DFT-PBE predicts that AlTi4SiC2 (space group Pm, monoclinic) has a formation enthalpy of -0.65 eV atom⁻¹.
PBE+SOC gives SnGe4Te5 (space group I4/mmm, tetragonal) (remark: doubtful: it includes the strain energy of another functional's geometry) a formation enthalpy of -0.11 eV atom⁻¹.
vdW-DF-cx predicts that antiperovskite Ca3PbO (space group Pm-3m) has a formation enthalpy of -1.77 eV atom⁻¹.
DFT (LDA) gives PbCdTe2 (space group P-6m2) (remark: doubtful: it includes the strain energy of another functional's geometry) a formation enthalpy of -0.08 eV atom⁻¹.
SevenNet-0 (machine-learned potential) gives CdGeO2 (space group Pnma, orthorhombic) (remark: doubtful: it includes the strain energy of another functional's geometry) a formation enthalpy of -1.05 eV atom⁻¹.
PBE+D3(BJ) gives AgInI4 (space group R-3m) a formation enthalpy of -0.55 eV atom⁻¹.
SevenNet-l3i5 (machine-learned potential) gives Ta4GeAlC2 (space group P-6m2, hexagonal) a formation enthalpy of -0.55 eV atom⁻¹.
DFT-PBE predicts that Ga3In5Se8 (space group C2, monoclinic) (remark: doubtful: it includes the strain energy of another functional's geometry) has a formation enthalpy of -0.43 eV atom⁻¹.
TPSS gives TaVO5 (space group Pmn21) (remark: doubtful: it includes the strain energy of another functional's geometry) a formation enthalpy of -2.48 eV atom⁻¹.
BLYP predicts that In4NP3 (space group R3m) (remark: doubtful: it includes the strain energy of another functional's geometry) has a formation enthalpy of -0.09 eV atom⁻¹.
r2SCAN+rVV10 predicts that Mo2TiZrSi4 (space group Pmm2, orthorhombic) (remark: doubtful: it includes the strain energy of another functional's geometry) has a formation enthalpy of -0.33 eV atom⁻¹.
DFT-PBE predicts that HfTi2PbO6 (space group R32, rhombohedral) has a formation enthalpy of -2.50 eV atom⁻¹.